First-principles data

- α-germanium, substitutional Pt, at the measured lattice, charge 0, atom: Ge with 1 Pt at 2.38 Å and 3 Ge at 2.43 to 2.44 Å, 2.4 Å from the defect: HSE06 ΔSCF on r2SCAN geometries (remark: such values missed their lab check; the ground state's spin is unsure; one k-point can split like atoms by about 0.3 eV) Ge 2p binding energy shift with respect to the pristine bulk -0.64 eV
- coherently strained Si0.5Ge0.5 on (001) silicon, Ge atom (bonded to 2 Si at 2.40 to 2.41 Å and 1 Ge at 2.58 Å; 2.1 Å from the defect's centre; 2.2 Å into the Si0.5Ge0.5 from the interface) at a Ge vacancy (charge 0; 0.7 Å into the Si0.5Ge0.5 from the interface) in a stack: r2SCAN ΔSCF on HSE06 geometries (remark: atoms' shifts narrowly missed their lab check; one small model of the interface; includes a wider rearrangement of the stack; atoms move off their sites) Ge 2p XPS peak shift towards higher binding energy from the mean peak position inside defect-free Si0.5Ge0.5 -0.18 eV